Calculated properties

Within r²SCAN+rVV10, triclinic AlPSe3S in P1 (absolute temperature 600 K) is found to have a lattice contribution to the thermal conductivity of 2.1 W/m-K, a lattice thermal conductivity κ_pure of isotopically pure material of 2.2 W/m-K, a κ_L at 100 nm grain size of 1.6 W/m-K, a thermal diffusivity due to phonons of 1.3 mm²/s, an isochoric heat capacity per unit volume of 1.60 MJ/(m³ K) and a heat-capacity-weighted anharmonic linewidth-to-frequency ratio in percent of 2.3.